Calculated properties

compound  system  method  remark  result
reaction WH2Cp2* + H* → WH2(Cp)* + CpH* on W(110)  -  harmonic transition-state theory on rev-vdW-DF2  this method missed its lab check on barriers; the saddle is only one stage's, and another may be higher; the barrier may be far too high, as the path may not begin at the reactant's lowest pose; DFT didn't follow the whole path  log10 of the backward rate constant in s⁻¹ (300 °C, per site at unit coverages) 3.1
decomposition of Si3H8* to SiH3SiHSiH3* + H* over Ni/Si-terminated NiSi(111) in the presence of preadsorbed atomic chlorine (6.9 atoms/nm²)  cell cross-section 1.16 nm^2  harmonic transition-state theory on optB88-vdW//rev-vdW-DF2  the same calculation in rev-vdW-DF2 missed its lab check on clean surfaces' barriers; the layer rearranges into a higher form than its reference, and a lower one may exist; no saddle was found on the path  log10 of the backward rate constant in s⁻¹ (300 °C, per site at unit coverages) 5.0
the reaction HCHO* → HCO* + H* on Ru(0001) precovered with 2.9 tmm per nm²  1.02 nm² cell, tmm: trimethylenemethane  harmonic transition-state theory on rev-vdW-DF2  this method missed its lab check on clean surfaces' barriers; an adsorbed state may be short-lived  log10 of the backward rate constant in s⁻¹ (300 °C, per site at unit coverages) 9.1
reaction HCl* → Cl* + H* on Si-terminated PtSi(011) (axes b < a < c) precovered with 6.3 Cl per nm²  cell cross-section 1.58 nm^2  harmonic transition-state theory on r²SCAN+rVV10//rev-vdW-DF2  the same calculation in rev-vdW-DF2 missed its lab check on clean surfaces' barriers; the layer rearranges into a higher form than its reference, and a lower one may exist; the surface itself rearranges  log10 of the backward rate constant in s⁻¹ (300 °C, per site at unit coverages) 6.6
Si2H6* dissociation to SiH3SiH2* + H* on the Ru/Si termination of CsCl-type RuSi(110), Si-precovered at 14.4 nm⁻²  cell cross-section 0.97 nm^2  harmonic transition-state theory on RPBE//rev-vdW-DF2  the surface itself rearranges  log10 of the backward rate constant in s⁻¹ (300 °C, per site at unit coverages) 2.0
the reaction SiH3Cl* → SiH3* + Cl* on Si-terminated tetragonal WSi2(112) precovered with 18.5 W per nm²  1.24 nm² cell  harmonic transition-state theory on optB88-vdW//rev-vdW-DF2  the same calculation in rev-vdW-DF2 missed its lab check on clean surfaces' barriers; an adsorbed state may be short-lived; the layer is metastable; no saddle, as the path falls straight to the products; may be too fast, as any rise to the separated fragments isn't counted; a reactant or product has no intact minimum  log10 of the backward rate constant in s⁻¹ (300 °C, per site at unit coverages) -1.2
reaction Al(CH3)3* → Al(CH3)2* + CH3* on Al/Co-terminated CoAl(110) precovered with 6.6 Cl per nm²  cell cross-section 0.91 nm^2  harmonic transition-state theory on RPBE//rev-vdW-DF2  the saddle has no imaginary mode on a rigid slab; the layer rearranges into a higher form than its reference, and a lower one may exist; DFT didn't follow the whole path  log10 of the backward rate constant in s⁻¹ (300 °C, per site at unit coverages) 1.4
HI* + O* → OH* + I* step on the Co/Si-terminated (110) facet of CoSi2  -  harmonic transition-state theory on RPBE//rev-vdW-DF2  -  log10 of the backward rate constant in s⁻¹ (300 °C, per site at unit coverages) 8.4
breakup of surface-bound SiH2Br2 into an adsorbed SiH2Br fragment and one bromine adatom on the scandium/silicon-terminated (010) face of ScSi (c the shortest axis, b the longest)  -  harmonic transition-state theory on RPBE//rev-vdW-DF2  a bond is so stretched that an adsorbate may be little more than its pieces; it probably has a faster way to split; no saddle was found on the path  log10 of the backward rate constant in s⁻¹ (300 °C, per site at unit coverages) 6.5
*Si2H6 → *SiH3SiH2 + *H on Mo(110) predosed with fluorine to 7.1 atoms nm⁻²  cell cross-section 1.12 nm^2  harmonic transition-state theory on RPBE//rev-vdW-DF2  the layer rearranges into a higher form than its reference, and a lower one may exist; an adsorbate has partly split  log10 of the backward rate constant in s⁻¹ (300 °C, per site at unit coverages) 11.2
surface reaction Si3H8_ad → SiH3SiH2SiH2_ad + H_ad on Si-terminated NbSi2(10-12) in the presence of 16.9 coadsorbed Nb per nm²  cell cross-section 1.53 nm^2  harmonic transition-state theory on optB88-vdW//rev-vdW-DF2  the same calculation in rev-vdW-DF2 missed its lab check on clean surfaces' barriers; the surface itself rearranges; the layer rearranges into a lower form than its reference; an adsorbed state may be short-lived; the layer is metastable; no saddle, as the path falls straight to the products; may be too fast, as any rise to the separated fragments isn't counted; a reactant or product has no intact minimum; further bonds break past the saddle  log10 of the backward rate constant in s⁻¹ (300 °C, per site at unit coverages) -8.1
reaction cyclo[CH2CH2CH2CH2CH2]* → cyclo[CH2CH2CH2CH2CH]* + H* on Si-terminated Mo5Si3(110)  -  harmonic transition-state theory on RPBE//rev-vdW-DF2  -  log10 of the backward rate constant in s⁻¹ (300 °C, per site at unit coverages) -0.4; log10 of the reaction probability per collision from the gas (300 °C) -18.5